| Formula | Symmetry | Method | Remark | Result |
|---|---|---|---|---|
| Al5 Cr6 Mn1 | Cmmm | MACE-MPA-0 (machine-learned potential) | without LO-TO splitting | highest zone-center phonon 344 cm-1 |
| Pd2 Te3 | R-3m | TM | - | density of states within about 0.2 eV of the Fermi level 0.376 states/eV per atom |